Computed values

1. orthorhombic Pd3AuS4 (Cmmm): DFT (r2SCAN) crystal density 6.83 g cm⁻³, decomposition energy (negative if stable) 22 meV atom⁻¹, cohesive energy (E_coh) 3.80 eV atom⁻¹, electronic DOS g(EF) 0.29 per eV per atom
2. Rh4GaGeAs2 (P1): r2SCAN+rVV10 crystal density 9.67 g cm⁻³, decomposition energy (negative if stable) 174 meV atom⁻¹, cohesive energy (E_coh) 5.02 eV atom⁻¹, electronic DOS g(EF) 0.39 per eV per atom
3. orthorhombic Be3TeSe2 (Cmc21): r2SCAN+rVV10 crystal density 4.61 g cm⁻³, decomposition energy (negative if stable) 31 meV atom⁻¹, cohesive energy (E_coh) 4.01 eV atom⁻¹
4. Sm2MnScO6 (P21/c): r2SCAN+U crystal density 6.77 g cm⁻³, decomposition energy (negative if stable) 28 meV atom⁻¹
5. Ac3Si6N11 (P-421m): DFT (r2SCAN) crystal density 6.35 g cm⁻³, decomposition energy (negative if stable) 6 meV atom⁻¹, cohesive energy (E_coh) 6.04 eV atom⁻¹
6. BaS (Pm-3m): DFT (r2SCAN) crystal density 4.99 g cm⁻³, decomposition energy (negative if stable) 190 meV atom⁻¹, cohesive energy (E_coh) 4.73 eV atom⁻¹ [experiment: BaS (Fm-3m): density = 4.25 g/cm³, cohesive energy = 217.6 kcal/mol (experimental atomization energy per formula unit)]
7. bcc V, treated as non-magnetic: DFT (r2SCAN) crystal density 6.38 g cm⁻³, cohesive energy (E_coh) 4.67 eV atom⁻¹, electronic DOS g(EF) 1.67 per eV per atom [experiment: V (Im-3m): cohesive energy = 5.31 eV per atom; V (bcc, Im-3m): density = 6.11 g/cm³]
8. monoclinic Ac2MgSiN4 (P21/m): r2SCAN+rVV10 crystal density 7.90 g cm⁻³, decomposition energy (negative if stable) -6 meV atom⁻¹, cohesive energy (E_coh) 5.62 eV atom⁻¹
9. hexagonal La3CuSnSe7 (P63): r2SCAN+rVV10 crystal density 6.09 g cm⁻³, decomposition energy (negative if stable) -26 meV atom⁻¹, cohesive energy (E_coh) 4.92 eV atom⁻¹ [experiment: density = 6.1208 g/cm³ (hexagonal, calculated from X-ray cell)]
10. monoclinic NaSr4GaAs2Te3 (P2/m): r2SCAN+rVV10 crystal density 4.63 g cm⁻³, cohesive energy (E_coh) 3.79 eV atom⁻¹
11. hexagonal TmNb3MoS8 (P63/mmc): DFT (r2SCAN) crystal density 5.12 g cm⁻³, decomposition energy (negative if stable) -19 meV atom⁻¹
12. chalcopyrite AgInTe2: r2SCAN+rVV10 crystal density 5.93 g cm⁻³, decomposition energy (negative if stable) -20 meV atom⁻¹, cohesive energy (E_coh) 3.03 eV atom⁻¹ [experiment: density = 6.12 g/cm³ (chalcopyrite, X-ray), cohesive energy = 2.68 eV per atom (heat of atomization)]
13. monoclinic Be11Al2Si11P24 (C2): LAK crystal density 2.42 g cm⁻³, decomposition energy (negative if stable) 12 meV atom⁻¹
14. monoclinic La2OTe2 (P21/c): DFT (r2SCAN) crystal density 6.20 g cm⁻³, decomposition energy (negative if stable) 113 meV atom⁻¹, cohesive energy (E_coh) 5.53 eV atom⁻¹
15. Fe3Co4Ni16B6 (F-43m): DFT (r2SCAN) crystal density 8.37 g cm⁻³, decomposition energy (negative if stable) 34 meV atom⁻¹, cohesive energy (E_coh) 5.19 eV atom⁻¹, electronic DOS g(EF) 0.53 per eV per atom
16. tetragonal VO(OH) (I4/m): DFT-PBEsol crystal density 3.54 g cm⁻³, decomposition energy (negative if stable) 113 meV atom⁻¹, electronic DOS g(EF) 0.31 per eV per atom [experiment: VO(OH) (montroseite, Pnma): density = 4 g/cm³]
17. orthorhombic Li4MgPd4Cu (Cmmm): DFT-PBEsol crystal density 6.52 g cm⁻³, decomposition energy (negative if stable) 34 meV atom⁻¹, electronic DOS g(EF) 0.24 per eV per atom
18. tetragonal PrNiAs2 (P4/nmm): DFT-PBEsol crystal density 7.55 g cm⁻³, electronic DOS g(EF) 0.88 per eV per atom
19. orthorhombic CsBa16O16 (Cmmm): DFT-PBEsol crystal density 4.96 g cm⁻³, decomposition energy (negative if stable) 70 meV atom⁻¹, electronic DOS g(EF) 0.04 per eV per atom
20. orthorhombic PbCdO3·H2O (Amm2): DFT (r2SCAN) crystal density 6.79 g cm⁻³, decomposition energy (negative if stable) 21 meV atom⁻¹, cohesive energy (E_coh) 3.56 eV atom⁻¹
21. RhHg4 (Im-3m): r2SCAN+rVV10 crystal density 12.53 g cm⁻³, decomposition energy (negative if stable) -28 meV atom⁻¹, cohesive energy (E_coh) 1.82 eV atom⁻¹, electronic DOS g(EF) 0.45 per eV per atom
22. tetragonal TiTa2C3 (I4/mmm): DFT (r2SCAN) crystal density 11.40 g cm⁻³, cohesive energy (E_coh) 8.08 eV atom⁻¹, electronic DOS g(EF) 0.308 per eV per atom
23. monoclinic Lu6Y6Ni2CuGa3Ge6 (Pm): DFT (r2SCAN) crystal density 7.59 g cm⁻³, decomposition energy (negative if stable) 73 meV atom⁻¹, cohesive energy (E_coh) 4.75 eV atom⁻¹, electronic DOS g(EF) 0.47 per eV per atom
24. Ti2TaAu2N2 (P63/mmc): DFT (r2SCAN) crystal density 12.54 g cm⁻³, decomposition energy (negative if stable) 144 meV atom⁻¹, cohesive energy (E_coh) 5.84 eV atom⁻¹, electronic DOS g(EF) 0.81 per eV per atom